Computed values

crystal  space group  functional  formation enthalpy [eV per atom]
VCo2B4  Immm, #71  r²SCAN  -0.5
CuNi2O3  C2/m, #12  r²SCAN+U  -1.1
neptunium antimonide  Fm-3m, #225  GGA-PBE  -0.2
CuFeCl6  R3, #146  r²SCAN+U  -0.8